ZrO2 covered by AuLa by DFT-r2SCAN (remark: a learned potential made the glass) -> vacuum work function of the electrode cleaved from the insulator 2.76 eV, ideal work of separation with unrelaxed surfaces 3.16 J m⁻²
HfSiO4 covered by PtTa by DFT-r2SCAN (remark: a learned potential made the glass) -> vacuum work function of the electrode cleaved from the insulator 4.25 eV, ideal work of separation with unrelaxed surfaces 1.56 J m⁻²
HfSiO4 covered by HfPt by DFT-r2SCAN (remark: a learned potential made the glass) -> vacuum work function of the electrode cleaved from the insulator 3.56 eV, ideal work of separation with unrelaxed surfaces 2.42 J m⁻²
HfSiO4 covered by Pt by DFT-r2SCAN (remark: a learned potential made the glass) -> vacuum work function of the electrode cleaved from the insulator 5.33 eV, ideal work of separation with unrelaxed surfaces 0.649 J m⁻²
Al2O3 covered by Sr3Ir by DFT-r2SCAN (remark: a learned potential made the glass) -> vacuum work function of the electrode cleaved from the insulator 2.53 eV
Al2O3 covered by CaPt by DFT-r2SCAN (remark: a learned potential made the glass) -> vacuum work function of the electrode cleaved from the insulator 2.56 eV, ideal work of separation with unrelaxed surfaces 1.94 J m⁻²
HfO2 covered by AlRh by DFT-r2SCAN (remark: a learned potential made the glass) -> vacuum work function of the electrode cleaved from the insulator 4.27 eV, ideal work of separation with unrelaxed surfaces 1.95 J m⁻²
HfSiO4 covered by AlPt by DFT-r2SCAN (remark: a learned potential made the glass) -> vacuum work function of the electrode cleaved from the insulator 4.48 eV, ideal work of separation with unrelaxed surfaces 1.30 J m⁻²
Al2O3 covered by Au3Al by DFT-r2SCAN (remark: a learned potential made the glass) -> vacuum work function of the electrode cleaved from the insulator 4.54 eV, ideal work of separation with unrelaxed surfaces 1.22 J m⁻²
AuPb on amorphous Al2O3 by DFT-r2SCAN (remark: a learned potential made the glass) -> vacuum work function of the electrode cleaved from the insulator 3.75 eV, ideal work of separation with unrelaxed surfaces 0.302 J m⁻²
Al2O3 covered by Ir3Ti by DFT-r2SCAN (remark: a learned potential made the glass) -> vacuum work function of the electrode cleaved from the insulator 4.30 eV, ideal work of separation with unrelaxed surfaces 1.94 J m⁻²
ZrO2 covered by AuPt by DFT-r2SCAN (remark: a learned potential made the glass) -> vacuum work function of the electrode cleaved from the insulator 5.25 eV, ideal work of separation with unrelaxed surfaces 0.971 J m⁻²
Al2O3 covered by PtSi by DFT-r2SCAN (remark: a learned potential made the glass) -> vacuum work function of the electrode cleaved from the insulator 4.87 eV, ideal work of separation with unrelaxed surfaces 1.49 J m⁻²
ZrO2 covered by Pd3Ti by DFT-r2SCAN (remark: a learned potential made the glass) -> vacuum work function of the electrode cleaved from the insulator 4.26 eV, ideal work of separation with unrelaxed surfaces 1.87 J m⁻²
ZrO2 covered by Ca3Ir by DFT-r2SCAN (remark: a learned potential made the glass) -> vacuum work function of the electrode cleaved from the insulator 2.85 eV
HfO2 covered by Au3Ti by DFT-r2SCAN (remark: a learned potential made the glass) -> vacuum work function of the electrode cleaved from the insulator 4.07 eV, ideal work of separation with unrelaxed surfaces 2.26 J m⁻²
HfSiO4 covered by Ba by DFT-r2SCAN (remark: a learned potential made the glass) -> vacuum work function of the electrode cleaved from the insulator 2.28 eV
HfO2 covered by HfNb by DFT-r2SCAN (remark: a learned potential made the glass) -> vacuum work function of the electrode cleaved from the insulator 3.60 eV, ideal work of separation with unrelaxed surfaces 3.75 J m⁻²
Pt3Be on amorphous Al2O3 by DFT-r2SCAN (remark: a learned potential made the glass) -> vacuum work function of the electrode cleaved from the insulator 5.08 eV, ideal work of separation with unrelaxed surfaces 1.62 J m⁻²
HfLa on amorphous HfSiO4 by DFT-r2SCAN (remark: a learned potential made the glass) -> vacuum work function of the electrode cleaved from the insulator 2.65 eV, ideal work of separation with unrelaxed surfaces 2.48 J m⁻²
HfO2 covered by HfY by DFT-r2SCAN (remark: a learned potential made the glass) -> vacuum work function of the electrode cleaved from the insulator 3.00 eV, ideal work of separation with unrelaxed surfaces 3.65 J m⁻²
La3Au on amorphous ZrO2 by DFT-r2SCAN (remark: a learned potential made the glass) -> vacuum work function of the electrode cleaved from the insulator 2.75 eV
Al2O3 covered by LaPt by DFT-r2SCAN (remark: a learned potential made the glass) -> vacuum work function of the electrode cleaved from the insulator 2.54 eV, ideal work of separation with unrelaxed surfaces 2.27 J m⁻²
ZrO2 covered by PtY by DFT-r2SCAN (remark: a learned potential made the glass) -> vacuum work function of the electrode cleaved from the insulator 3.08 eV, ideal work of separation with unrelaxed surfaces 3.07 J m⁻²